First-principles data

[r2SCAN] rhombohedral Zr2VRe3 intermetallic (space group R-3m), (10-11) surface: E_surf = 3.10 J/m²
[r2SCAN] TiTaPt2 (space group P4/mmm), no spin: density ρ = 16.40 g/cm3, cohesive energy E_c = 6.80 eV/atom, density of states at the Fermi energy = 0.758 per eV per atom
[r2SCAN] tetragonal Ti6TaPd9 intermetallic (space group P4/mmm): ΔE_f = -0.56 eV/atom
[r2SCAN] ScVC2 (space group P63/mmc), (0001) surface, slab: large: E_ad of H using r²SCAN = -1.21 eV, E_ad of Cl using r²SCAN = -3.23 eV, r2SCAN adsorption energy of H relative to that of Cl = 2.02 eV
[r2SCAN] triclinic CuScNb7TcO21 (space group P1): magnetic moment = 0.00 μ_B/atom
[r2SCAN] monoclinic CsZr4O3N3 (space group P21/m): cell volume per atom = 16.4 Å^3/atom
[r2SCAN+D4] triclinic NbMoSb3Se2S2 (space group P-1): cell volume per atom = 24.3 Å^3/atom
[r2SCAN] tetragonal Ba3Nb2O7 (barium niobium oxide) (space group I4/mmm): shear modulus G = 70 GPa, Young's modulus of elasticity = 180 GPa